Simulation summary

At the anisotropic Eliashberg theory in PBEsol level, monoclinic N6Zr5 (C2/m) shows a Tc (aniso. Eliashberg) of 7.9 K. At the anisotropic Eliashberg theory in PBEsol level, orthorhombic GaGe3Ti2 (Amm2) shows a Tc (aniso. Eliashberg) of 0.0 K. At the anisotropic Eliashberg theory in PBEsol level, orthorhombic Co3TlZr3 (Cmcm) shows a Tc (aniso. Eliashberg) of 2.0 K. At the anisotropic Eliashberg theory in PBEsol level, monoclinic Ga4S2Se3 (C2/m) shows a Tc (aniso. Eliashberg) of 1.0 K. According to anisotropic Eliashberg theory in PBEsol, tetragonal Mo2Si (I4/mcm) has a Tc (aniso. Eliashberg) of 5.2 K. At the anisotropic Eliashberg theory in PBEsol level, rhombohedral Ir3S8 (R-3) shows a Tc (aniso. Eliashberg) of 3.9 K. According to anisotropic Eliashberg theory in PBEsol, trigonal Hf2N3Sc (P-3m1) has a Tc (aniso. Eliashberg) of 2.4 K. According to anisotropic Eliashberg theory in PBEsol, rock-salt NbC (Fm-3m) has a Tc (aniso. Eliashberg) of 11.7 K. As measured, it has a superconducting temperature of 11.1 K (B1 (NaCl type), 2% nonmetal vacancies).